Simulation summary

Q: What does r2SCAN+D3(BJ)-ATM give for a neutral Te-on-S antisite (site 5 of 5) in Nb2W2S5Te3 in P3m1 (36-atom cell, from the pure elements)?
A: The defect formation energy is 1.04 eV.

Q: What does DFT-PBEsol give for Ta₄Nb₂V in P2₁/m?
A: The formation enthalpy is 0.03 eV/atom.